DFT results

## CN adsorbed on Si-terminated tetragonal WSi2(112), supercell area of 1.24 nm²
r2SCAN+rVV10//rev-vdW-DF2 results
remark: not checked against measurements
mean formation energy per adsorbate at 0.8 per nm², referenced to CH4(g), NH3(g) and H2(g): 2.54 eV
mean formation energy per adsorbate at 3.2 per nm², referenced to CH4(g), NH3(g) and H2(g): 2.70 eV